Simulation summary

## wurtzite ZnO in P63mc, Rh on Zn's site, net spin 2 μB at charge +1 and 3 μB at charge 0
HSE06 results
transition level ε(+/0) measured from the VBM: 1.42 eV
transition level ε(+/0) measured down from the CBM: 1.12 eV

## surface-hydroxylated (0001) α-Al2O3 (areal density of bridging OH = 15.3 nm⁻²), Si atom (in C4H12NSi; bonded to N and 2 C, and to O of the surface) of the adsorbed product of the step O-H* + SiMe2(NMe2)2 → O-SiMe2(NMe2)* + HNMe2, θ = 0.73 nm⁻²
PBEsol ΔSCF on r2SCAN+rVV10 geometries results
remark: its lab check passed, but had no case like this; the product may have lower forms
Si 2p3/2 core ionization energy (relative to the vacuum level of the surface with no adsorbate, calibrated using one experimental peak): 105.33 eV

## diamond cubic Si in Fd-3m, Zn on Si's site next to interstitial Fe, charge -1, spin 3/2, about C3v symmetry, nucleus: Si with 4 Si at 2.34 to 2.36 Å, 4.8 Å from the atom with the most spin, mean of 3 alike
HSE06 results
remark: the isotropic part lacks core polarization
smallest-magnitude principal value of the ²⁹Si hyperfine tensor: 2.11 MHz
intermediate-magnitude principal value of the ²⁹Si hyperfine tensor: 3.22 MHz
²⁹Si principal hyperfine coupling constant of largest magnitude: 3.33 MHz

## gaseous MoCp(CO)⁻, quintet, anion of: carbonyl(cyclopentadienyl)molybdenum
PBE0-D3(BJ)//ωB97X-D3(BJ) results
remark: the singlet is spin-contaminated, so the true gap may differ much; a ground state's spin is unsure
E(singlet) − E(quintet): 0.10 eV

## amorphous HfO2 with 6.7 OH per nm², reaction O-H* + HfCp(NMe2)3 → O-Hf(C5H5)(NMe2)2* + HNMe2 (HfCp(NMe2)3 = (cyclopentadienyl)tris(dimethylamido)hafnium) at a full inhibitor layer of 2,2,6,6-tetramethyl-3,5-heptanedione (enol) (bound by Hthd + OH* → C11H19O2* + H2O; 1.7 per nm²), less one molecule per cell,, 1.19 nm² cell
r2SCAN+rVV10 results
remark: one patch of a glass that a learned potential made
reacting H-N distance at the transition state: 1.92 Å
reacting Hf-O distance at the transition state: 2.37 Å
reacting O-H distance at the transition state: 0.98 Å
reacting Hf-N distance at the transition state: 2.17 Å

## gas-phase dissociative electron attachment e⁻ + Si(NMe2) → Si⁻ + NMe2
B2GP-PLYP-D3(BJ)//ωB97X-D3(BJ) results
remark: not checked against measurements
thermodynamic threshold energy at 0 K: 2.68 eV

## perovskite SrTiO3 with 1 Zr for Ti in 4 formula units, (001) film at -1% biaxial strain, space group P1, pseudocubic axes a ≤ b
r2SCAN+rVV10 results
remark: this method missed its lab check; for one orientation of the dopants; the cell is polar, so this may be a frozen ferroelectric's response; r2SCAN+rVV10 missed a lab check of how strain shifts anatase's soft mode; omits the quantum motion that keeps real SrTiO3 non-polar
polar soft-mode frequency ωSM along a: 31 1/cm
soft-mode wavenumber along b: 31 1/cm
frequency of the soft mode polarized along c: 165 1/cm
a-axis soft-mode contribution normalized to the a-axis ionic dielectric constant: 0.15
Δε_soft/ε_ion along b: 0.38
soft-mode fraction of the ionic dielectric constant along c: 0.14

## amorphous Ga-Zn-O with Ga:Zn = 1:1, O vacancy holding one H (charge 0; as H on metal; the missing O was bonded to 2 Ga and 1 Zn; nearest metals Zn at 1.9 Å, Ga at 1.9 Å, Ga at 2.3 Å, Zn at 3.3 Å and Ga at 3.3 Å)
HSE06 on r2SCAN geometries results
remark: not checked against measurements; a learned potential made the glass; this form is never the stable one in HSE06
square root of the second central moment of the full EPR spectrum due to In, Ga and H hyperfine interactions: 46.3 mT
rms width of the whole ESR spectrum from In, Ga and H hyperfine coupling with the dominant nucleus omitted: 21.1 mT
spin participation number divided by the number of atoms in the cell (N ≈ 160): 0.047